non-crystalline InGaZnO$_4$ formed by cooling at 270 kelvin per picosecond, In atom (bonded to 5 O; 2.72 Å from the defect) at interstitial H (charge -1; as a hydroxyl; nearest metals Ga at 2.5 Å, Ga at 2.6 Å, Zn at 2.6 Å, In at 2.7 Å and Ga at 2.8 Å) by r2SCAN (remark: not checked against measurements; a learned potential made the glass; it may ionize in a larger cell; metals trap two of the electrons, and in HSE06 such forms are almost never as stable as charge +1; includes a lasting rearrangement of the glass; without the cell's charged background, about 0.2 eV higher per unit of positive charge; with the core hole its sign may differ) => In 1s binding energy shift in the initial-state approximation, relative to the In mean in the pristine film 0.17 eV, In 1s BE shift (initial state only, same atom, defective minus pristine) 0.13 eV
amorphous In-Ga-Zn oxide (In:Ga:Zn = 10:1:1), In atom (bonded to 5 O; 3.88 Å from the defect) at interstitial H (charge -1; as H on metal; nearest metals In at 1.9 Å, In at 2.3 Å, In at 2.9 Å, Ga at 3.1 Å and Ga at 3.4 Å) by r2SCAN (remark: not checked against measurements; a learned potential made the glass; usually not the lowest form at this charge; without the cell's charged background, about 0.2 eV higher per unit of positive charge; with the core hole its sign may differ) => In 1s binding energy shift in the initial-state approximation, relative to the In mean in the pristine film 0.47 eV, In 1s BE shift (initial state only, same atom, defective minus pristine) 0.03 eV
amorphous In-Ga oxide (In:Ga = 1:1), In atom (bonded to 5 O; 2.76 Å from the defect) at interstitial H (charge -1; as a hydroxyl; nearest metals Ga at 2.3 Å, In at 2.5 Å, In at 2.8 Å, In at 3.1 Å and In at 3.4 Å) by r2SCAN (remark: not checked against measurements; a learned potential made the glass; metals trap two of the electrons, and in HSE06 such forms are almost never as stable as charge +1; includes a lasting rearrangement of the glass; without the cell's charged background, about 0.2 eV higher per unit of positive charge; with the core hole its sign may differ) => In 1s binding energy shift in the initial-state approximation, relative to the In mean in the pristine film 0.46 eV, In 1s BE shift (initial state only, same atom, defective minus pristine) 0.20 eV
a-InZnO (In:Zn = 5:1), In atom (bonded to 4 O; 3.88 Å from the defect) at an O vacancy holding two H (charge +2; as one H on metal and a hydroxyl; the missing O was bonded to 4 In and 1 Zn; nearest metals Zn at 2.0 Å, In at 2.3 Å, In at 2.6 Å, In at 2.7 Å and In at 2.8 Å) by r2SCAN (remark: not checked against measurements; a learned potential made the glass; without the cell's charged background, about 0.2 eV higher per unit of positive charge; with the core hole its sign may differ) => In 1s binding energy shift in the initial-state approximation, relative to the In mean in the pristine film 0.18 eV, In 1s BE shift (initial state only, same atom, defective minus pristine) 0.03 eV